With DFT (r2SCAN), we obtain for the (111) surface of La2B3C2 (Cmmm) a work function of 2.44 eV. With r²SCANh, we obtain for Ca3(BO3)2 (R-3c) a clamped-ion dielectric permittivity ε(∞) of 2.92, a min ω_opt(Γ) of 78 1/cm and a top of the phonon spectrum at Γ with the LO–TO correction applied of 1390 1/cm. With Meep, on r²SCAN with the gap of HSE06, we obtain for thortveitite-type In2O7Si2 a metalens zone efficiency at 633 nm of 14.5 %. With hybrid DFT (HSE06), we obtain for monoclinic Ca3Ge2P4 (P21/c, No. 14) a minimum direct CB1–CB2 splitting near the CBM (HSE06, up to 5 eV) of 0.00 eV. With phonons alone in r²SCAN, at 300 K, we obtain for tetragonal As4BaCu6 (I4/mmm, No. 139) an electron MFP at room temperature (r²SCAN, incl. SOC correction if any) of 4.6 nm and an intrinsic (phonon-limited) resistivity ρe-ph at room temperature (r²SCAN plus SOC correction, if any) of 33.06 μΩ cm. With r²SCAN, from the elastic constants, we obtain for tetragonal Si4W3 (I4/mmm, No. 139) a polycrystalline longitudinal sound velocity of 6.64 km s⁻¹, a S-wave velocity VS of the polycrystalline aggregate of 4.10 km s⁻¹ and a θD from the elastic constants Cij of 560 K. Calculations on a (110)-oriented tetragonal Nb4Ta4Ti surface (I4/mmm, No. 139) with DFT (r2SCAN) yield a surface energy σ of 2.28 J/m². Calculations on monoclinic AlAsSeZn (Cc, No. 9) with r²SCAN+rVV10 yield a net spin moment of 0.00 μB per atom. With r²SCAN+rVV10, we obtain for antiperovskite CSnY3 a ΔEf of -0.81 eV per atom. With r²SCANh, we obtain for tetragonal Ag2CdO4 (I41/amd, No. 141) a clamped-ion dielectric permittivity ε(∞) of 5.99, a min ω_opt(Γ) of 40 1/cm and a top of the phonon spectrum at Γ with the LO–TO correction applied of 660 1/cm. Calculations on orthorhombic AuCuS (Cmcm, No. 63) with AMSET without the carriers' screening of phonons (r²SCAN's bands fitted to HSE06's, with spin-orbit coupling) yield a μe (AMSET, 600 K) of 59 cm2/V·s, a peak n-type thermoelectric power factor S²σ at 600 K from AMSET of 15.5 μW/(cm K²), an AMSET-predicted Seebeck coefficient α at 600 K for 10¹⁹ cm⁻³ electron doping of -327 μV/K, a ZT at optimal n-type doping (T = 600 K, assumed κL) of 0.61, an AMSET-calculated n-type mobility at 600 K along the axis with the second-highest mobility of 52 cm2/V·s and an intrinsic electron–polar-phonon scattering rate at 600 K of 63.8 per ps. With DFT (r2SCAN), we obtain for tetragonal AlGa5Ti4 (P4/m, No. 83) a ΔEf of -0.51 eV per atom. Calculations on a (411)-oriented tetragonal Pt8V surface (I4/mmm, No. 139) with DFT (r2SCAN) yield a work function of 5.34 eV. Calculations on tetragonal Ba2O7Si2Zn (P-421m, No. 113) with r²SCAN+U yield a net spin moment of 0.00 μB per atom. Calculations on a (130)-oriented orthorhombic NiTi2Zr surface (Cmcm, No. 63) (no spin) with DFT (r2SCAN) yield a work function of 4.26 eV. With DFT (r2SCAN), we obtain for orthorhombic AsGaMg2N4 (Pmn21, No. 31) a density of 4.40 g cm⁻³, a decomposition energy (negative if stable) of 14 meV per atom and a cohesive energy of 4.18 eV per atom.